DFT results

At the HISS + one-dimensional multiphonon theory with HSE06 coupling level, a Cu-on-Mg substitution (Cu<sub>Mg</sub>) in periclase (MgO) (spin state with total moment 2 μB for defect charge +1 and 1 μB for defect charge 0) (remark: other routes probably dominate; such values missed their lab check badly, and real capture can be far faster) shows a hole trapping cross-section at 300 K, direct multiphonon mechanism, trap charge 0 before capture of 1.2e-19 cm². According to r2SCAN+rVV10 on rescaled rev-vdW-DF2 geometries, Ir_Al in RhAl(110) (Al/Rh-terminated, site depth 2.2 Å) (remark: the same calculation in rev-vdW-DF2 missed its lab check on pure metals) has an Ir-for-Al substitution energy vs. solid iridium and aluminum of 3.73 eV and an E<sub>seg</sub> (vs. equivalent site 4.3 Å deep, negative when this site is preferred) of -0.24 eV.